{"compound": "LiBaF4", "space_group": "P-1", "method": "HSE06", "computed band gap [eV]": 3.23}
{"compound": "Ca3CuRhO6", "space_group": "C2/c", "method": "HSE06", "computed band gap [eV]": 1.47}
{"compound": "trigonal Cs3Mn2InBr9", "space_group": "P-3m1", "method": "HSE06", "computed band gap [eV]": 0.00}
{"compound": "monoclinic PbUBr6", "space_group": "C2/c", "method": "HSE06", "computed band gap [eV]": 2.75}